[r2SCAN+rVV10] WMoO6 [Pmn21]: V/N = 12.3 A^3/atom
[DFT-r2SCAN] LiHf2ZrRu2Ir3Al2Si [No. 156]: V/N = 15.1 A^3/atom
[r2SCAN+rVV10] lithium orthotitanate (Li4TiO4) [No. 63]: V/N = 9.8 A^3/atom
[DFT-r2SCAN] Ce2HfN3 [No. 164]: V/N = 14.3 A^3/atom
[DFT-r2SCAN] LaCu3Rh4O12 [No. 204]: V/N = 10.3 A^3/atom
[DFT-r2SCAN] NaTi5O10 [No. 10]: V/N = 12.0 A^3/atom
[DFT-r2SCAN] Mg2ZnN2 [No. 73]: V/N = 11.9 A^3/atom
[DFT-r2SCAN] Cr2Zr2SiO12 [No. 15]: V/N = 17.2 A^3/atom